[LDA] 2H-tungsten disulfide (P6_3/mmc), +0.75% [11-20] uniaxial strain: calculated electronic band gap = 0.81 eV [measured: unstrained WS2 (layer-type, P63/mmc): band gap = 1.35 eV]
[HSE06] LaPd2Au4 (I4/mmm): calculated electronic band gap = 0.00 eV
[DD-RSH-CAM] MgAuO2 (C2/m): calculated electronic band gap = 1.67 eV
[HSE06] monoclinic Y6AsPS4 (C2/m): calculated electronic band gap = 0.00 eV
[r2SCAN] hexagonal CdCaAsH (P6_3mc): calculated electronic band gap = 1.51 eV
[PBEsol0] tetragonal barium hydride chloride (BaHCl) (P4/nmm): calculated electronic band gap = 5.10 eV
[HSE06] tetragonal AuLaSi (I-4m2): calculated electronic band gap = 0.00 eV
[HSE06] cubic diamond (carbon), biaxially strained by +3% in the (110) plane, cell otherwise fixed: calculated electronic band gap = 5.01 eV [measured: C (diamond, Fd-3m): band gap = 5.47 eV (undoped)]
[HSE06] YLu3Sb2Se2 (Cm): calculated electronic band gap = 0.00 eV
[PBEsol] CsK2Cu3As2 (R-3m), at 8 GPa: calculated electronic band gap = 0.37 eV
[PBEsol] tetragonal AlPt2ZrCa (I-4m2): calculated electronic band gap = 0.00 eV
[LDA] YTi2N3 (I4/mmm): calculated electronic band gap = 0.00 eV
[HSE06] tetragonal InScY2N4 (P4/mmm): calculated electronic band gap = 0.75 eV
[PBEsol] hexagonal Nb2Hf (P-62m): calculated electronic band gap = 0.00 eV
[HSE06] cubic SnCoMnTi (F-43m), biaxially strained by +3% in the (001) plane, cell otherwise fixed: calculated electronic band gap = 0.85 eV
[PBEsol+D3(BJ)] orthorhombic InS (Pnnm): calculated electronic band gap = 0.80 eV [measured: band gap = 2.07 eV (β, orthorhombic, indirect)]
[SCAN] TiC (I4/mmm): calculated electronic band gap = 0.00 eV
[HSE06] orthorhombic Ga3InPAs3 (Pmm2): calculated electronic band gap = 1.16 eV
[r2SCAN+SOC] monoclinic ZnSn2PbTe4 (C2/m): calculated electronic band gap = 0.00 eV
[HSE06] orthorhombic Cu5Nb (Cmmm): calculated electronic band gap = 0.00 eV
[PBEsol] Sc3NiIn2 (P4/mmm): calculated electronic band gap = 0.00 eV
[LDA] trigonal SnHfSSe3 (P3m1) (remark: doubtful: the gap is so narrow that the bands may be crossed or inverted): calculated electronic band gap = 0.14 eV
[r2SCAN] orthorhombic Ti2CN (Pmma): calculated electronic band gap = 0.00 eV
[r2SCAN+rVV10+SOC] tetragonal AlZn2CuSe4 (I-42m): calculated electronic band gap = 1.40 eV